Computed values

HSE06 on r2SCAN geometries predicts that an H atom (of a hydroxyl; nearest O at 0.979 and 2.02 Å; its O has Ga at 1.92 Å (which has 5 O), Zn at 2.09 Å (4 O), Zn at 2.13 Å (4 O)) at interstitial H (charge +1; as a hydroxyl; nearest metals Zn at 2.4 Å, Zn at 2.4 Å, Zn at 2.4 Å, Ga at 2.4 Å and In at 2.7 Å) in reduced-density amorphous InGaZnO₄ (ρ = 5.53 g cm⁻³) (remark: such values missed their lab check, which had only other elements; a learned potential made the glass) has a ²H quadrupolar coupling constant (C_Q) of 0.255 MHz and a quadrupole asymmetry parameter η of 0.05.